formula	symmetry	case	theory	result
ordered GaSe0.5S0.5	P2/m, monoclinic	-	HSE06+D3	a 6.368 Å; b 3.682 Å; c lattice constant 8.293 Å; D_calc 4.413 g/cm3; mean NN distance 2.364 Å
ordered W0.5Mo0.5O3	P4/mmm, tetragonal	7.5 GPa	r2SCAN	a 3.764 Å; c lattice constant 7.528 Å; D_calc 5.849 g/cm3; mean NN distance 1.880 Å; minimum first-shell distance around W 1.882 Å; maximum first-shell bond length around tungsten 1.888 Å